Computed values

OFR2 run on CoTa2 in I4/mcm, antimony dopant on a tantalum site, substituted fraction x = 1/16 finished: DOS near E_F (about ±0.4 eV) = 0.935 states/eV per atom
DFT-LDA run on Ni3Cu2Ge2 in R-3m, neutral hydrogen in an interstitial position, 28-atom supercell finished: DOS near E_F (about ±0.4 eV) = 0.420 states/eV per atom
HISS run on strontium copper oxychloride (Sr2CuO2Cl2) in I4/mmm, neutral strontium monovacancy, 35-atom supercell finished: DOS near E_F (about ±0.4 eV) = 0.115 states/eV per atom
HSEsol run on Nb5Te4 in I4/m, lanthanum dopant on a niobium site (12-fold site), substituted fraction x = 1/15 finished: DOS near E_F (about ±0.4 eV) = 0.504 states/eV per atom
DFT (PBEsol) run on Ta2Zr in P6_3/mmc, titanium dopant on a tantalum site (6-fold site), substituted fraction x = 1/24 finished: DOS near E_F (about ±0.4 eV) = 1.372 states/eV per atom
r2SCAN meta-GGA run on Mo5W2C7 in P-6m2, tantalum dopant on a molybdenum site (site 1 of 3), doped with 20% tantalum finished: DOS near E_F (about ±0.4 eV) = 0.263 states/eV per atom
DFT (PBEsol) run on Zr3HfP4 in Pm-3m finished: DOS near E_F (about ±0.4 eV) = 0.445 states/eV per atom
r2SCAN meta-GGA run on Al5CuMn4 in P4/mmm, neutral manganese monovacancy (site 2 of 2), 40-atom supercell finished: DOS near E_F (about ±0.4 eV) = 0.435 states/eV per atom, electron spin polarization in an energy window around E_F = -21.30 %, net spin magnetisation per cell = 41.03 Bohr magnetons, maximum local spin moment = 3.192 Bohr magnetons